| compound | space group | system | theory | remark | electron affinity [eV] | expt. |
|---|---|---|---|---|---|---|
| LiInF4 | Pbcn, no. 60 | (0 1 0) slab, 11.7 Å thick | DFT-PBEsol | - | 6.1 | - |
| InGaSe2 | P-3m1, no. 164 | freestanding sheet, number of layers: 2 | revPBE+D3(BJ) | - | 4.0 | - |
| MgZnO2 | R-3m, no. 166 | (10-10) slab, 3.5 Å thick | DFT-PBE | - | 4.1 | - |
| α-SnO | P4/nmm | sheet, 4 layers | PBEsol+D3(BJ) | - | 3.9 | SnO (P4/nmm): electron affinity 3.8 eV (printed film about 4 nm thick, UPS) |
| Mn2AsPS6 | - | freestanding sheet | DFT-HSE06 | doubtful | 4.4 | - |
| Sb2SeTe2 | R3m, no. 160 | freestanding sheet, thickness 1 layer | HSEsol | doubtful | 4.6 | - |
| BiCuSeO | P4/nmm, no. 129 | (1 0 0) slab, 9.7 Å thick | DFT-HSE06 | - | 4.0 | - |
| ScInO3 | R-3 | (0001) surface, 18.9 Å film | DFT (LDA) | - | 3.5 | - |
| B1 MgO | - | (1 1 0) slab, 9.0 Å thick | revTPSS | - | 2.4 | MgO (Fm-3m): electron affinity 1 eV |
| CrSiTeS2 | - | freestanding sheet | rSCAN | not the ground state; doubtful: the k-points may have missed a band edge, or a crossing of bands | 4.5 | - |
| Pb2SeTe | R-3m | (11-20) surface, 4.5 Å film | DFT-r2SCAN | - | 3.4 | - |
| anatase-type ZrO2 | I4_1/amd, no. 141 | (1 1 0) slab, 4.2 Å thick | revPBE | - | 2.6 | ZrO2 (phase not stated): electron affinity 2.07 eV |
| thortveitite (Sc2Si2O7) | C2/m, no. 12 | (1 1 0) slab, 15.2 Å thick | DFT (LDA) | - | 3.6 | - |
| wolframite InTaO4 | - | (0 0 1) slab, 7.8 Å thick | r2SCAN+rVV10 | - | 3.7 | - |
| Ga2AlNP2 | Cm, no. 8 | (0 1 0) slab, 7.3 Å thick | DFT-PBE | - | 3.8 | - |
| GaAlN2 | Pmc2_1, no. 26 | (0 1 0) slab, 11.0 Å thick | HSE06@PBE | - | 3.3 | - |